Computed values

Q: What does ωB97M-V/SMD//B3LYP-D4 with no outer waters give for aqueous-phase [Ru(C₂H₈N₂)(OH)(H₂O)₃]2+ (octahedral, doublet, ligand bound by 2 amine N; ligand, in any protonation state: ethylenediamine)?
A: The Ru-N(amine) bond order (Wiberg) is 0.48, the Ru–OH Wiberg bond index is 0.76, the minimum Ru–water Wiberg bond order is 0.26 and the highest Wiberg bond index (WBI) between Ru and a coordinated water molecule is 0.28.